DFT results

| Compound | Space group | System | Method | Remark | net magnetic moment μ [μB per atom] |
|---|---|---|---|---|---|
| B2 HfCo | Pm-3m | - | DFT-r2SCAN | not the ground state; doubtful | 0.47 |
| TiRuO₄ | Cmmm, #65 | (010) face, 6.7 Å thick film | revPBE | - | 0.29 |
| YTiSi | P4/nmm, #129 | - | DFT-r2SCAN | - | 0.16 |
| Fe₂CoNi | Cm, #8 | (010) face, 7.5 Å thick film | r2SCAN+rVV10 | - | 2.11 |
| BaSrSbVO₆ | Pm, #6 | - | DFT-PBE | - | 0.07 |
| D022 VAl₃ | - | (100) face, 7.5 Å thick film | DFT-r2SCAN | - | 0.21 |
| Nb₂CrMnP₂ | Pmn2₁, #31 | - | AM05 | - | 0.46 |
| GdYGe₂ | Amm2, #38 | - | DFT (LDA) | - | 1.83 |
| CoAl | R-3m, #166 | - | DFT-PBEsol | - | 0.34 |
| TiVO₄ | Pnc2, #30 | - | SCAN | - | 0.17 |
| α-Co | P6₃/mmc, #194 | (0001) face, 11.9 Å thick film | DFT-PBE | - | 1.64 |
| NiPt | R-3m, #166 | (11-20) face, 5.4 Å thick film | DFT-PBEsol | - | 0.58 |